DFT results

compound  space group  case  theory  remark  result
Ga2STe2  Imm2  -  r²SCAN+D3(BJ)  doubtful: it includes the strain energy of another functional's geometry  ΔE_f -0.53 eV per atom
CoNi2InSb  P-6m2  -  MACE-MPA-0 (machine-learned potential)  -  min. optical phonon freq. at Γ (imag. as negative) 91.69 1/cm
PbGe3SSe3  Cm  -0.75% uniaxial strain along [010]  WC  -  calculated energy gap 0.30 eV
CO2  Pbcn  at 0.5 GPa  r²SCAN+D3(BJ)  doubtful  reciprocal of the direction-averaged inverse hole effective mass 2.809 m_e
Ba2PtNi3  R-3m  +1% [0001] uniaxial strain  DFT-r2SCAN  -  electronic density of states near the Fermi level (within about 0.2 eV) 0.473 states/eV per atom; E_strain 0.460 meV/atom; uniaxial stress σ (positive in tension) 0.715 GPa
Na2HF  P4/mmm  -  HSE06+BSE  -  electron–hole binding energy of the lowest direct excitonic state 1.352 eV; lowest bright exciton energy 4.868 eV; strong-absorption onset (α = 10 μm⁻¹) 4.632 eV; optical reflectance for 589 nm light 7.185 %; n(589 nm) 1.732
KBiHfTiO6  F-43m  -  DFT-r2SCAN  -  volume 12.8 Å³ per atom
TaCo3  I4/mmm  -  EAM (force field)  -  energy difference ΔE with respect to the R-3m phase 7.03 meV/atom
C12H16Cl2CuN4O8  P-1  -  DFT-r2SCAN  -  max. atomic spin moment m_s 0.001 μB
MgCu2SiSSe3  Cm  -1.6% equibiaxial strain in (001)  DFT-r2SCAN  -  volume 20.8 Å³ per atom
Sc3In5  Cmmm  -  DFT-HSE06  -  volume 22.6 Å³ per atom
MnFe4Al3  P4/mmm  -  DFT-PBEsol  -  compression modulus 208 GPa
Hf2CrPt  P4/mmm  -  DFT-PBEsol  without LO-TO splitting  maximum zone-center phonon frequency (no LO-TO splitting) 226 1/cm
Pb4Ge7C5  Pm  under an applied pressure of 10 GPa  r²SCAN-L  -  electronic density of states near the Fermi level (within about 0.4 eV) 0.268 states/eV per atom
bromoform (CHBr3)  P63  under an applied pressure of 4 GPa  r²SCAN+D3(BJ)  doubtful  reciprocal of the direction-averaged inverse hole effective mass 0.924 m_e
K2HfHF5  Amm2  -  optB88-vdW  -  volume 13.3 Å³ per atom
Li2CaPbCl6  R3  -  PET-OMAD-S (machine-learned potential)  -  elastic stiffness constant C44 12.55 GPa; Voigt-Reuss-Hill Poisson ratio ν_VRH 0.299; aggregate compressional wave velocity V_P 3.406 km s⁻¹; speed of sound (shear waves, polycrystal) 1.825 km s⁻¹; Debye temperature (elastic) 212.2 K
PdMn  P4/mmm  -  DFT-r2SCAN  -  compression modulus 138 GPa
Mg6SnO8  Fm-3m  -  MACE-MPA-0 (machine-learned potential)  -  VRH shear modulus G 81.56 GPa; Young's modulus (Voigt–Reuss–Hill average) 201.7 GPa; elastic stiffness constant C11 200.9 GPa; elastic stiffness constant C12 90.99 GPa; elastic stiffness constant C44 106.3 GPa; Voigt-Reuss-Hill Poisson ratio ν_VRH 0.237
Si2CN4  Aea2  -1.5% equibiaxial strain in (010)  GFN1-xTB (tight binding)  doubtful  reciprocal of the direction-averaged inverse hole effective mass 2.953 m_e
ZrNiSi  P-62m  at the lattice parameters of ZrRuSi  DFT-r2SCAN  -  calculated energy gap 0.00 eV
MoPt2-type VPt2  -  -  DFT-HSE06  -  electronic density of states near the Fermi level (within about 0.2 eV) 0.488 states/eV per atom; average band velocity magnitude at E_F 6.576 10⁵ m/s
BeZnGe2N4  Aem2  -  PET-OMAD-S (machine-learned potential)  -  compression modulus 179 GPa
CaFe2Si2  I4/mmm  -3% axial strain along [001] at fixed cross-section  SOGGA11  doubtful  E_strain 4.252 meV/atom; uniaxial stress σ (positive in tension) -2.627 GPa
RuCoPtAl  F-43m  -  PET-OMat-S (machine-learned potential)  -  elastic stiffness constant C11 165.5 GPa; elastic stiffness constant C12 202.4 GPa; elastic stiffness constant C44 88.05 GPa
Sc3Hf2N4  R-3m  -1% [0001] uniaxial strain  DFT-HSE06  -  volume 12.8 Å³ per atom
Ni3In2Sn3  R-3m  -  r²SCAN+rVV10  -  volume 18.7 Å³ per atom
GeSi2  P-3m1  -  DFT-r2SCAN  -  ΔE_f 0.03 eV per atom
Pt4Ag2InGa  P4/mmm  +1% equibiaxial strain in (001)  DFT-r2SCAN  -  a-axis length 2.974 angstrom; lattice parameter c 29.39 angstrom; mass density 15.08 g/cm3; average nearest-neighbour interatomic distance 2.748 angstrom; shortest center-to-vertex distance in the Ag coordination polyhedron 2.871 angstrom; first-shell Ag bond distance (max.) 2.974 angstrom
Y3Co2Sn4  P-6  -  PET-OMat-S (machine-learned potential)  -  min. optical phonon freq. at Γ (imag. as negative) 86.97 1/cm
HfZrMoTiO8  P222  -  mTASK  -  total magnetic moment per atom 0.17 μ_B/atom
InAl4As4Sb  R3m  -1% equibiaxial strain in (0001)  MACE-MPA-0 (machine-learned potential)  -  volume 25.3 Å³ per atom